rutile titania, Mn_{Ti} defect, charge 0, spin 3/2, about D2h symmetry, nucleus: Ti with 6 O at 1.93 to 1.99 Å, 2.93 Å from the atom with the most spin, mean of 2 alike by r2SCAN on HSE06 geometries (remark: hardly checked against measurements for such a metal; in a test radical the isotropic part was over 25% off the all-electron value) => ⁴⁷Ti Fermi contact term a_iso -2.44 MHz, ⁴⁷Ti anisotropic hyperfine coupling b (A∥ = a + 2b) -0.28 MHz